First-principles data

Compound, System, Method, Remark, Smallest-magnitude principal component of A(³³S) [MHz], Principal component of A(³³S) with the second-largest magnitude [MHz], ³³S HFC tensor principal component (largest in magnitude) [MHz]
alpha-gallium nitride, "substitutional sulfur impurity at the nitrogen site next to a substitutional manganese impurity at the gallium site (S_N–Mn_Ga), charge +1, spin 2, about Cs symmetry, nucleus: S with 3 Ga at 2.24 to 2.26 Å and 1 Mn at 2.34 Å, part of the defect, 2.34 Å from the atom with the most spin", DFT-HSE06, the isotropic part lacks core polarization, 10.6, 11.0, 14.3